Simulation summary

formula	symmetry	case	functional	remark	result	experiment
ordered Mg0.8Zn0.2Se	No. 166	-	PBE0	-	calculated Eg^dir 3.041 eV	-
Ba6HfO8	No. 225	at 1 GPa	AK13	-	calculated Eg^dir 4.127 eV	-
GaCl2Br	C2/m	at 6 GPa	HSE06+D3	-	calculated Eg^dir 5.139 eV	-
ordered Sn1.5GeSi0.5N4	No. 160	at 6 GPa	optPBE-vdW	-	calculated Eg^dir 0.692 eV	-
hafnium silicate	No. 141	-1% biaxial strain in the (110) plane	HSE06	-	calculated Eg^dir 7.636 eV; E(ε) − E(0) 2.429 meV atom⁻¹; average in-plane stress (σxx + σyy)/2 (tensile > 0) -3.627 GPa	-
Sr2Ag2HfSe5	C2/m	-	HSE06	-	calculated Eg^dir 1.353 eV; direction-averaged hole mass mh (harmonic mean) 0.381 m0	-
SnO2	C2/m	-	SOGGA11	-	calculated Eg^dir 2.719 eV	SnO2 (P42/mnm): band gap 3.6 eV (bulk)
antimony pentoxide	No. 43	-2% biaxial strain in the (001) plane	HSE06	-	calculated Eg^dir 3.052 eV	-
ordered In0.5Ga0.125Al0.375P	No. 119	-	HISS+SOC	-	calculated Eg^dir 2.470 eV	-
AlTe	R-3m	-1.5% biaxial strain in the (0001) plane	evGW0@r²SCAN	-	calculated Eg^dir 3.175 eV	-
Zn2GeTe4	No. 121	-	SCAN0	-	calculated Eg^dir 2.526 eV	-
Sn2GeSi2	R-3m	-	HSE06	doubtful	calculated Eg^dir 0.452 eV	-